r2SCAN meta-GGA gives the neutral Hf(Sc) defect in ScHfGa₆ [P4/mmm, No. 123] (32-site supercell) an avg. 1NN radial relaxation around the defect (+ outward, − inward) of 0.009 Å and a maximum atomic displacement in the host lattice of 0.009 Å.